YbAgSe2 (space group P212121) | r2SCAN+rVV10 | formation energy from the elements -1.24 eV/atom
monoclinic LaNaKCl5 (space group No. 15) | r2SCAN+rVV10 | formation energy from the elements -2.44 eV/atom
CaHfZrIr2 (space group I-4m2) | r2SCAN | formation energy from the elements -0.80 eV/atom
rhombohedral Ba3Sb2O8 (space group No. 166) | r2SCAN | formation energy from the elements -2.33 eV/atom
Ra4PbSe5 (space group I4) | r2SCAN+rVV10 | formation energy from the elements -1.92 eV/atom
tetragonal La4GeBi2 (space group No. 122) | r2SCAN+rVV10 | formation energy from the elements -1.08 eV/atom
monoclinic HgK3O (space group No. 11) | r2SCAN+rVV10 | formation energy from the elements -0.78 eV/atom
monoclinic Pt2YGe2 (space group No. 12) | r2SCAN | formation energy from the elements -0.91 eV/atom
MnNbVSe4 (space group Cm) | r2SCAN | formation energy from the elements -0.96 eV/atom
cubic AlGaPtRu (space group No. 216) | r2SCAN | formation energy from the elements -0.71 eV/atom
tetragonal copper cobaltite (CuCo2O4) (space group No. 141) | r2SCAN+U | formation energy from the elements -1.10 eV/atom
trigonal PdFe2Ba3O9 (space group No. 164) | r2SCAN+U | formation energy from the elements -1.98 eV/atom